Calculated properties

- tetragonal STO, substitutional molybdenum impurity at the titanium site, charge -1, spin 3/2, about C4h symmetry: HSE06 (remark: some of the distortion may be the host's own) net spin on all the Mo atoms 1.87 electrons, net spin on all the O atoms 0.37 electrons, net spin on all the Sr atoms 0.04 electrons, net spin on all the Ti atoms 0.73 electrons